First-principles data

Formula	Space group	Method	Result
cubic cesium heptafluorotungstate(VI)	Pa-3, #205	r2SCAN meta-GGA	density-of-states mass of conduction electrons 40 m0; Nc at room temperature 6.4e+21 cm^-3; splitting between the lowest and second-lowest conduction bands 0.00 eV; VB1–VB2 splitting 0.00 eV
monoclinic HoRb3Se6Y2	C2/m, #12	r²SCAN+rVV10	density-of-states mass of conduction electrons 1.3 m0; Nc at room temperature 3.9e+19 cm^-3; splitting between the lowest and second-lowest conduction bands 0.32 eV; hole mass 0.74 m0; density of states effective mass of holes 1.5 m0; NV (300 K) 4.4e+19 cm^-3
monoclinic As3Na5Sn	P21/c, #14	r2SCAN meta-GGA	density-of-states mass of conduction electrons 0.13 m0; Nc at room temperature 1.2e+18 cm^-3; splitting between the lowest and second-lowest conduction bands 0.55 eV; hole mass 0.88 m0; density of states effective mass of holes 1.4 m0; NV (300 K) 4.1e+19 cm^-3
tetragonal CuGa5Te8	P-42m, #111	r²SCAN+rVV10	density-of-states mass of conduction electrons 0.37 m0; Nc at room temperature 5.7e+18 cm^-3; splitting between the lowest and second-lowest conduction bands 0.00 eV; hole mass 0.62 m0; density of states effective mass of holes 2.7 m0; NV (300 K) 1.1e+20 cm^-3
monoclinic CeCs2Se4Sr	P2/m, #10	r²SCAN+rVV10	density-of-states mass of conduction electrons 25 m0; Nc at room temperature 3.1e+21 cm^-3; splitting between the lowest and second-lowest conduction bands 0.00 eV; hole mass 0.99 m0; density of states effective mass of holes 0.93 m0; NV (300 K) 2.3e+19 cm^-3
cubic Br4CsRb3	Pm-3m, #221	r²SCAN+rVV10	density-of-states mass of conduction electrons 0.38 m0; Nc at room temperature 6e+18 cm^-3; splitting between the lowest and second-lowest conduction bands 0.90 eV; hole mass 2.0 m0; density of states effective mass of holes 11 m0; NV (300 K) 9.4e+20 cm^-3
tetragonal LiMnRbTe2	I-4m2, #119	r²SCAN+rVV10	density-of-states mass of conduction electrons 3.4 m0; Nc at room temperature 1.6e+20 cm^-3; energy difference from the first conduction band to the next with the same spin 0.02 eV; hole mass 0.79 m0; density of states effective mass of holes 0.87 m0; NV (300 K) 2e+19 cm^-3
Cs3KS4	Immm	r²SCAN+rVV10	density-of-states mass of conduction electrons 1.8 m0; Nc at room temperature 6e+19 cm^-3; splitting between the lowest and second-lowest conduction bands 0.44 eV; hole mass 2.9 m0; density of states effective mass of holes 3.8 m0; NV (300 K) 1.9e+20 cm^-3
monoclinic Cu2O4Tl	C2/c, #15	r2SCAN meta-GGA	density-of-states mass of conduction electrons 1.3 m0; Nc at room temperature 3.7e+19 cm^-3; energy difference from the first conduction band to the next with the same spin 0.40 eV; hole mass 4.1 m0; density of states effective mass of holes 9.2 m0; NV (300 K) 7e+20 cm^-3
orthorhombic AsBiCdSr2	Cmc21, #36	r²SCAN+rVV10	density-of-states mass of conduction electrons 0.091 m0; Nc at room temperature 6.8e+17 cm^-3; splitting between the lowest and second-lowest conduction bands 0.49 eV; hole mass 0.23 m0; density of states effective mass of holes 0.30 m0; NV (300 K) 4e+18 cm^-3
trigonal BaO6PdPt	P312, #149	r2SCAN meta-GGA	density-of-states mass of conduction electrons 4.2 m0; Nc at room temperature 2.2e+20 cm^-3; energy difference from the first conduction band to the next with the same spin 0.00 eV; hole mass 7.6 m0; density of states effective mass of holes 12 m0; NV (300 K) 1e+21 cm^-3
tetragonal Cu2DyO2Se2Y	P4mm, #99	r2SCAN meta-GGA	density-of-states mass of conduction electrons 0.28 m0; Nc at room temperature 3.7e+18 cm^-3; splitting between the lowest and second-lowest conduction bands 0.55 eV; hole mass 0.85 m0; density of states effective mass of holes 2.5 m0; NV (300 K) 1e+20 cm^-3